Computed values

Formula & Symmetry & Method & Cell volume per atom [Å³/atom] \\
\hline
HfSn₂Te₆ & C2/m & r2SCAN+D3(BJ) & 32.3 \\